{"compound": "CdGa4As4S", "space_group": "R3m, No. 160", "method": "the study of doping limits (r²SCAN+rVV10, against HSE06's band edges)", "p-type doping limit above the valence-band top [eV]": -0.23, "n-type doping limit below the conduction-band bottom [eV]": -0.08, "higher doping limit [eV]": -0.08}
{"compound": "Ba2CaSeO6", "space_group": "Fm-3m, No. 225", "method": "the study of doping limits (r²SCAN, against HSE06's band edges)", "p-type doping limit above the valence-band top [eV]": 0.89, "n-type doping limit below the conduction-band bottom [eV]": 1.54}
{"compound": "Sc2SnTe4", "space_group": "Pnma, No. 62", "method": "the study of doping limits (r²SCAN+rVV10, against HSE06's band edges)", "p-type doping limit above the valence-band top [eV]": -0.07, "n-type doping limit below the conduction-band bottom [eV]": 0.48}
{"compound": "RuAsTe", "space_group": "P21/c, No. 14", "method": "the study of doping limits (r²SCAN+rVV10, against HSE06's band edges)", "p-type doping limit above the valence-band top [eV]": 0.04, "n-type doping limit below the conduction-band bottom [eV]": 0.17}
{"compound": "Zn3TeSe2", "space_group": "P3m1, No. 156", "method": "the study of doping limits (r²SCAN+rVV10, against HSE06's band edges)", "p-type doping limit above the valence-band top [eV]": -0.78, "n-type doping limit below the conduction-band bottom [eV]": -0.10}
{"compound": "Hg3SeS2", "space_group": "Cc, No. 9", "method": "the study of doping limits (r²SCAN+rVV10, against HSE06's band edges)", "p-type doping limit above the valence-band top [eV]": 0.03}
{"compound": "InSiTe3", "space_group": "R-3, No. 148", "method": "the study of doping limits (r²SCAN+rVV10, against HSE06's band edges)", "p-type doping limit above the valence-band top [eV]": 0.13, "n-type doping limit below the conduction-band bottom [eV]": -0.25, "lower doping limit [eV]": -0.25}
{"compound": "ordered Ge0.125Si0.875", "space_group": "I213, No. 199", "method": "the study of doping limits (r²SCAN, against HSE06's band edges)", "p-type doping limit above the valence-band top [eV]": -1.40, "n-type doping limit below the conduction-band bottom [eV]": -1.10}
{"compound": "2H-InSe", "space_group": "P63/mmc, No. 194", "method": "the study of doping limits (r²SCAN+rVV10, against HSE06's band edges)", "p-type doping limit above the valence-band top [eV]": -0.14, "n-type doping limit below the conduction-band bottom [eV]": -0.87}
{"compound": "KYTe2", "space_group": "R-3m, No. 166", "method": "the study of doping limits (r²SCAN+rVV10, against HSE06's band edges)", "p-type doping limit above the valence-band top [eV]": -0.31, "n-type doping limit below the conduction-band bottom [eV]": -0.765}
{"compound": "K2MgGeTe4", "space_group": "I-42m, No. 121", "method": "the study of doping limits (r²SCAN+rVV10, against HSE06's band edges)", "p-type doping limit above the valence-band top [eV]": 0.23, "n-type doping limit below the conduction-band bottom [eV]": -0.28, "higher doping limit [eV]": 0.23}
{"compound": "ZrSe2S", "space_group": "P21/m, No. 11", "method": "the study of doping limits (r²SCAN+rVV10, against HSE06's band edges)", "p-type doping limit above the valence-band top [eV]": -0.30}
{"compound": "Y2ZnO4", "space_group": "Fd-3m, No. 227", "method": "the study of doping limits (r²SCAN, against HSE06's band edges)", "p-type doping limit above the valence-band top [eV]": 2.79, "n-type doping limit below the conduction-band bottom [eV]": 0.74}
{"compound": "ZnSc2S4 thiospinel", "method": "the study of doping limits (r²SCAN, against HSE06's band edges)", "p-type doping limit above the valence-band top [eV]": 0.27, "n-type doping limit below the conduction-band bottom [eV]": -0.91}
{"compound": "Sn2GeO6", "space_group": "P42/mnm", "method": "the study of doping limits (r²SCAN, against HSE06's band edges)", "p-type doping limit above the valence-band top [eV]": 0.74, "n-type doping limit below the conduction-band bottom [eV]": -2.00}
{"compound": "TeSe", "space_group": "P3121", "method": "the study of doping limits (r²SCAN+rVV10, against HSE06's band edges)", "p-type doping limit above the valence-band top [eV]": -0.37}